Simulation summary

Ag2V3S6Te(10-10) (No. 189), 14.1 Å film by r2SCAN+rVV10 -> density of states N(E) averaged over approximately EF ± 0.2 eV 0.288 states/eV per atom
HfTeHI (No. 160), two-dimensional crystal, 1 layer by HSE06+D3(BJ) (remark: doubtful) -> electron affinity (EA) 2.17 eV
monoclinic lanthanum orthotantalate, Sn substitutional on Ta, 1 in 4 by rMS-RPBEl -> net magnetic moment of the simulation cell (spin only) 1 μB, largest single-site spin moment (m_max) 0.161 μB
IrSnSe4 (C2/m), sheet, 1 layer by r2SCAN+D3(BJ)-ATM -> energy of cleavage 0.38 J/m^2
PtSbSe(100) (No. 31), 10.2 Å film by PBEsol -> work function Φ 4.77 eV
Lu2Sn2O7 (Fd-3m) by DD-PBE0 -> calculated width of the largest electronic gap close to EF 5.040 eV, calculated gap between the highest occupied and lowest unoccupied levels 5.040 eV
Cd4ZnSe2Te3 (No. 160) by Stillinger-Weber (force field) -> frequency of the lowest Γ-point optical mode (negative values denote imaginary frequencies) 33.59 cm^-1
InSbSe3, two-dimensional crystal by mBEEF -> ionization potential 5.50 eV